Cs2PtF6 (space group P-3m1, #164) | r2SCAN+rVV10 | shear modulus 15 GPa | Young's modulus 38 GPa
W2OsB2 (space group Pnnm, #58), compare: mixture | RPBE against the same mixture relaxed again | energy in RPBE above the mixture of its competing phases 31 meV per atom